Calculated properties

La1 Ni6 Zn6 (No. 71) / r²SCAN / C_abs/V of a small sphere in water (400–700 nm): 18 μm²/μm³ / C_abs/V of a small sphere in water (700–1350 nm): 3.8 μm²/μm³